First-principles data

Crystal; Case; Functional; Remark; Result
cleavage of the Nb–O bond by H2O2 (O–O bond retained) in water for the NbO(OH)2-ONbO(OH)2 cluster model of Nb2O5; 3 further explicit waters, etchant at 1 mol/L, a path on which the metal first binds the new group; ωB97M-V/C-PCM//B3LYP-D4; "this method missed its lab check; the change with temperature is unreliable; the metal has fewer neighbors than in many solids, so may react far more easily than its film; the metal may hold too few waters; ωB97M-V's barriers on metals are below measured ones; forms with a further bridge, which can be much lower, were left out"; decadic logarithm of the Eyring–Polanyi rate per bond in s⁻¹ at 80 °C with etchant at 1 mol dm⁻³ 10.7
the aqueous cleavage of the Si-N bond of Si(NH2)2F-NHSiH3 (a cluster model of silicon nitride) by OH⁻; 2 further explicit waters, etchant at 1 mol/L, associative path; PBE0-D3(BJ)/SMD//B3LYP-D4; "this method missed its lab check; the change with temperature is unreliable; ωB97M-V's Si-N barriers are far below those from measured etch rates"; decadic logarithm of the Eyring–Polanyi rate per bond in s⁻¹ at 80 °C with etchant at 1 mol dm⁻³ 3.4
attack of HF in water that breaks the Si-Si bond of SiH(GeH3)(SiH3)-SiH3 (a model cluster for SiGe); 3 further explicit waters, etchant at 1 mol/L, associative path; ωB97M-V/C-PCM//B3LYP-D4; "this method missed its lab check; the change with temperature is unreliable"; decadic logarithm of the Eyring–Polanyi rate per bond in s⁻¹ at 80 °C with etchant at 1 mol dm⁻³ -7.7
H2O2-mediated oxidation of the Ge–Ge bond of Ge(GeH3)(SiH3)(OH)-GeH3 (a molecular model of SiGe) in water; 3 further explicit waters, etchant at 1 mol/L, multistep oxidation; PBE0-D3(BJ)/SMD//B3LYP-D4; "this method missed its lab check; the change with temperature is unreliable; ωB97M-V's barriers for Ge and SiGe are far above those from measured etch rates"; decadic logarithm of the Eyring–Polanyi rate per bond in s⁻¹ at 80 °C with etchant at 1 mol dm⁻³ -8.8
the aqueous cleavage of the Ge-Si bond of GeHF2-SiH3 (a cluster model of SiGe) by HF; 3 further explicit waters, etchant at 1 mol/L, direct path with no adduct; PBE0-D3(BJ)/SMD//B3LYP-D4; "this method missed its lab check; the change with temperature is unreliable; ωB97M-V's barriers for Ge and SiGe are far above those from measured etch rates"; decadic logarithm of the Eyring–Polanyi rate per bond in s⁻¹ at 80 °C with etchant at 1 mol dm⁻³ -15.3
Ge–Ge bond cleavage by water in the Ge cluster model GeH2(OH)-GeH3 in the aqueous phase; 3 further explicit waters, in pure water, direct path with no adduct; LC-ωPBE-D3(BJ)/SMD//B3LYP-D4; "this method missed its lab check; the change with temperature is unreliable; ωB97M-V's barriers for Ge and SiGe are far above those from measured etch rates"; "log₁₀(k_TST/s⁻¹) per bond (pure H₂O, 80 °C) -12.0; log₁₀(k_TST/s⁻¹) per bond (pure H₂O, 160 °C) -8.9"
the aqueous oxidation of the Si-Ge bond of SiH-Ge at a corner of a ten-atom cage cut from silicon and capped with H, as on a (111) face, with Si elsewhere (a cluster model of SiGe) by HO2⁻; 3 further explicit waters, etchant at 1 mol/L, multistep oxidation; ωB97M-V/C-PCM//B3LYP-D4; "this method missed its lab check; the change with temperature is unreliable; ωB97M-V's barriers for Ge and SiGe are far above those from measured etch rates"; decadic logarithm of the Eyring–Polanyi rate per bond in s⁻¹ at 80 °C with etchant at 1 mol dm⁻³ 3.7
HF-mediated Sc–O bond scission in the Sc2O3 model cluster Sc(OH)F(H2O)-OSc(OH)2(H2O) in water; 3 further explicit waters, etchant at 1 mol/L, a path on which the metal first binds the new group; PBE0-D3(BJ)/SMD//B3LYP-D4; "this method missed its lab check; the change with temperature is unreliable; the metal has fewer neighbors than in many solids, so may react far more easily than its film; the metal may hold too few waters; ωB97M-V's barriers on metals are below measured ones; forms with a further bridge, which can be much lower, were left out"; decadic logarithm of the Eyring–Polanyi rate per bond in s⁻¹ at 80 °C with etchant at 1 mol dm⁻³ 6.1
the aqueous cleavage of the Ge-O bond of Ge(OH)F2-OGe(OH)3 (a cluster model of GeO2) by water; 3 further explicit waters, in pure water, associative path; PBE0-D3(BJ)/SMD//B3LYP-D4; "this method missed its lab check; the change with temperature is unreliable"; "log₁₀(k_TST/s⁻¹) per bond (pure H₂O, 80 °C) 8.7; log₁₀(k_TST/s⁻¹) per bond (pure H₂O, 160 °C) 8.2"
aqueous SiF3-CH(SiH3)2 + H2O reaction (Si–C cleavage, cluster model of SiC or SiCO); 3 further explicit waters, in pure water, associative path; r²SCAN-D4/SMD//B3LYP-D4; "this method missed its lab check; the change with temperature is unreliable"; "log₁₀(k_TST/s⁻¹) per bond (pure H₂O, 80 °C) -7.4; log₁₀(k_TST/s⁻¹) per bond (pure H₂O, 160 °C) -5.2"
splitting of the germanium–hydrogen bond of GeH(SiH3)(OH)–H (a cluster mimicking SiGe) by the HF2⁻ anion in water; 3 further explicit waters, etchant at 1 mol/L, associative path; LC-ωPBE-D3(BJ)/SMD//B3LYP-D4; "this method missed its lab check; the change with temperature is unreliable; ωB97M-V's barriers for Ge and SiGe are far above those from measured etch rates"; decadic logarithm of the Eyring–Polanyi rate per bond in s⁻¹ at 80 °C with etchant at 1 mol dm⁻³ -7.0
the aqueous cleavage of the Si-O bond of SiF3-OSiH3 (a cluster model of SiO2) by OH⁻ with N(CH3)4⁺; 3 further explicit waters, etchant at 1 mol/L, its parts already together, associative path; ωB97M-V/C-PCM//B3LYP-D4; "this method missed its lab check; the change with temperature is unreliable"; common logarithm of the transition-state theory (TST) rate per bond per second with 1 molar pre-associated etchant at 80 °C 2.0